Formula & Symmetry & Case & Theory & Remark & Result \\
\hline
Ba2MgSb2 & Cmc21 & - & r²SCAN+rVV10 and r²SCAN & - & frequency ω of the strongest infrared-active mode 234 cm^-1; intensity of the strongest IR band 225 km/mol; IR intensity summed over all modes 1115 km/mol; highest infrared-active longitudinal optical mode frequency 249 cm^-1 \\
RuZn3 & I4/mmm & - & r²SCAN & - & ω$_{max}$ 259 cm^-1; centroid of the phonon DOS 161 cm^-1; Debye temperature θ$_D$ from the average phonon frequency 309 K; largest gap in the phonon spectrum 0 cm^-1; vibrational zero-point energy 30.0 meV/atom; constant-volume specific heat capacity at 298 K 0.318 J/g·K \\
Ag1 O6 Sb1 Sr2 & P2$_1$/c & - & r²SCAN & - & Sb a-axis RMS displacement at 298 K 0.068 Å; b-axis RMS displacement of Sb at 298 K 0.061 Å; u$_{rms}$ of Sb along c at 298 K 0.076 Å; O a-axis RMS displacement at 298 K 0.097 Å; b-axis RMS displacement of O at 298 K 0.096 Å; u$_{rms}$ of O along c at 298 K 0.102 Å \\
weberite-type Ag2NiCrF7 & Imma & - & r²SCAN+U & - & square root of the per-axis mean-square displacement (MSD) of Ag at 298 K 0.140 Å; square root of the per-axis mean-square displacement (MSD) of Ni at 298 K 0.089 Å; square root of the per-axis mean-square displacement (MSD) of Cr at 298 K 0.077 Å; square root of the per-axis mean-square displacement (MSD) of F at 298 K 0.128 Å \\
Bi1 Ru1 Se1 & P2$_1$/c & at 300 K & r²SCAN & - & lattice thermal conductivity along the a axis 12 W/m·K; κ$_L$,b 11 W/m·K; lattice thermal conductivity κ$_l$ in the c direction 12 W/m·K \\
Mo3 S2 Se2 Te2 & P3m1 & - & r²SCAN+rVV10 & has imaginary modes; without LO-TO splitting & ω$_{max}$(Γ) 441 cm^-1 \\
tetradymite-type Bi$_2$TeSe$_2$ & - & holes & HSE06 + SOC & - & maximum power factor per unit relaxation time (PF/τ) at 300 K 14 ×10¹⁰ W/(m K² s); maximum power factor per unit relaxation time (PF/τ) at 600 K 43 ×10¹⁰ W/(m K² s); maximum power factor per unit relaxation time (PF/τ) at 900 K 88 ×10¹⁰ W/(m K² s) \\
Sc2MgIr4Ga & P4/mmm & - & PBEsol + SOC & - & superconducting critical temperature T$_c$ at μ* = 0.10 0.00 K; superconducting critical temperature T$_c$ at μ* = 0.16 0.00 K \\